Calculated properties

crystal & case & method & remark & Hf 4f7/2 binding energy shift relative to the substrate peak [eV] \\
\hline
HfO$_2$(001) (monoclinic, hydroxylated, bridging OH at 7.6 nm⁻²) & surface Hf atom (bonded to 6 O, and to N of the adsorbate; 1.1 Å below the adsorbate-free surface's top heavy atom) beside reacted Sn(NMe2)4 (turned into C8H25N4Sn (with H from the slab, on Hf and O)), coverage 0.95 per nm² & HSE06 ΔSCF on r²SCAN+rVV10 geometries & its lab check passed, but had no case like this; other products may be lower; less sure for a transition metal in a compound & 0.09 \\